According to r2SCAN meta-GGA, Hf2GaAl5 (space group Pbam) has an unscreened plasma energy of the conduction electrons of 6.77 eV, a minimum Drude plasma frequency over polarization directions of 6.58 eV, a lowest plasmon energy ħω_pl of 16.43 eV, a localized surface plasmon resonance quality factor −ε1/ε2 at 633 nm of 0.25, an αs (opaque sample) of 33 % and a daylight transmittance of a 10 nm film of 31 %. According to r2SCAN meta-GGA, monoclinic GeP2Sr (space group C2/c) has an energy above the hull (EAH) of 42 meV/atom, an atomisation energy per atom of 3.81 eV/atom and a crystallographic density Dx of 3.80 g cm⁻³. At the r2SCAN meta-GGA level, tetragonal AuCuPd2 (space group P4/mmm) shows a D(EF) of 0.57 per eV per atom. At the r2SCAN meta-GGA level, tetragonal HfRu5Zr4 (space group P4/mmm) shows a formation energy of -0.75 eV/atom.